* tetragonal rutile SnO2, Al_Sn-Al_Sn complex, charge -1, spin 1/2, about Cs symmetry, nucleus: Sn with 6 O at 2.05 to 2.11 Å, 3.55 Å from the atom with the most spin: DD-PBE0 on HSE06 geometries (remark: the isotropic part lacks core polarization) isotropic ¹¹⁹Sn hyperfine coupling constant A_iso 12.9 MHz, ¹¹⁹Sn dipolar hyperfine coupling T (A∥ = a_iso + 2T) -0.54 MHz